{"formula": "Fe₂CoGa", "sg": "P4/mmm, no. 123", "xc": "PBEsol", "density of states within about 0.4 eV of the Fermi energy [states/eV per atom]": 0.819, "spin polarization ratio near the Fermi energy [%]": -58.04, "maximum local spin moment [μB]": 2.456}
{"formula": "NbRuNiAl", "sg": "F-43m, no. 216", "case": "iron on the ruthenium site, 1/8 substitution", "xc": "PBEsol", "density of states within about 0.4 eV of the Fermi energy [states/eV per atom]": 0.942, "spin polarization ratio near the Fermi energy [%]": -0.25, "total magnetic moment per cell [μB]": 0.313, "maximum local spin moment [μB]": 0.521}
{"formula": "ZrRh5P", "sg": "P4/mmm", "xc": "r2SCAN", "density of states within about 0.4 eV of the Fermi energy [states/eV per atom]": 0.670}
{"formula": "GdCuGe", "sg": "P6₃/mmc, no. 194", "xc": "N12", "density of states within about 0.4 eV of the Fermi energy [states/eV per atom]": 2.094, "spin polarization ratio near the Fermi energy [%]": -83.11, "maximum local spin moment [μB]": 6.694}
{"formula": "SnGe13", "sg": "Imm2", "xc": "SCAN", "density of states within about 0.4 eV of the Fermi energy [states/eV per atom]": 0.035}
{"formula": "Fe3Si", "sg": "Fm-3m", "case": "Cu substituting for Si, 1 in 8", "xc": "LDA", "density of states within about 0.4 eV of the Fermi energy [states/eV per atom]": 1.098, "spin polarization ratio near the Fermi energy [%]": 20.32, "total magnetic moment per cell [μB]": 35.01, "maximum local spin moment [μB]": 2.340}
{"formula": "MgLaNi₂Si₂", "sg": "C2/m, no. 12", "case": "cobalt on the nickel site, 1/8 substitution", "xc": "r2SCAN", "density of states within about 0.4 eV of the Fermi energy [states/eV per atom]": 0.577}
{"formula": "Y2Pd5SiGe", "sg": "P4mm", "xc": "LDA", "density of states within about 0.4 eV of the Fermi energy [states/eV per atom]": 0.352, "energy relative to the composition-weighted average of Y₂Pd₅Si₂ and Y₂Pd₅Ge₂ in their P4/mmm forms [meV/atom]": -1.887}